Simulation summary

isolated neutral Te–W atom pair, lowest electronic state found, classical scattering by the repulsive part of the potential, by centre-of-mass energy by scalar-relativistic LDA (remark: not checked against measurements) => MTCS at 100 eV 5.66 Å², MTCS at 300 eV 3.67 Å², MTCS at 1000 eV 2.10 Å², MTCS at 3000 eV 1.19 Å²
an α-In2Se3-type monolayer of Ga2Se3, at +2% biaxial strain, in a form that is polar, but stacked as AbBaC, on the polar form's lattice by PBEsol (remark: not checked against measurements) => energy difference ΔE with respect to the polar phase 6.99 meV per 5-atom cell
amorphous InGaZnO_x (In/Ga/Zn molar ratio 2/1/1), O atom (bonded to 2 In and 1 Ga; 3.38 Å from the defect) at interstitial H (charge -1; as H on metal; nearest metals In at 1.9 Å, In at 1.9 Å, In at 2.9 Å, Zn at 3.3 Å and Ga at 3.4 Å) by HSE06 on r2SCAN geometries (remark: such values missed their lab check; a learned potential made the glass; usually not the lowest form at this charge) => electric quadrupole coupling constant C_Q of the O-17 nucleus 3.44 MHz
reaction Ru(cymene)* + O* → Ru(cyclo[C(C(CH3)2)CHCHC(CH3)CHCH])* + OH* on Ru(10-11), cymene: p-cymene by optB88-vdW//rev-vdW-DF2 (remark: this method puts whole depositions too far uphill) => ΔEr (each adsorbed species calculated separately) 0.08 eV
Cl on O's site in amorphous In-Ga-Zn oxide (In:Ga:Zn = 3:1:1), at an O site originally bonded to Ga at 1.87 Å, In at 2.18 Å, In at 2.25 Å, In at 2.30 Å by DD-PBE0 (remark: a learned potential made the glass; not checked against measurements; one site in one model) => ΔE_rxn of O vacancy filling (½Cl2 reference, charge 0 → +1, EF = EC, negative when favored) -0.84 eV, ΔE_rxn of O vacancy filling (½Cl2 reference, charge +2 → +1, EF = EC, negative when favored) -1.71 eV
Pt(cyclo[CH2CH2CHCHCH2CHCHCH])(CH3)2 adsorbed on Si-terminated PtSi(011) (axes b < a < c) by rev-vdW-DF2 (remark: this method missed its lab check) => ΔEf (vs. Pt(s), CH4(g), H2(g)) 8.09 eV
the aqueous conversion of [Cu(C10H12N2O8)(H2O)]³⁻ (distorted trigonal bipyramidal, singlet, ligand bound by 2 amine N and 2 carboxyl O) to [Cu(C10H12N2O8)]³⁻ (trigonal bipyramidal, singlet, ligand bound by 2 amine N and 3 carboxyl O), balanced by liquid water; ligand, in any protonation state: ethylenediaminetetraacetate by r2SCAN-D4/SMD//B3LYP-D4 with no outer waters (remark: not checked against measurements) => ΔG°(25 °C) -2.6 kJ mol⁻¹
reaction Ti(CH3)2Cp2* → Ti(CH3)2(Cp)* + (Cp)* on Si-terminated C54-TiSi2(111) by harmonic transition-state theory on RPBE//rev-vdW-DF2 (remark: a much lower path may exist; DFT didn't follow the whole path) => log10 of the reactive sticking probability at 300 °C -20.7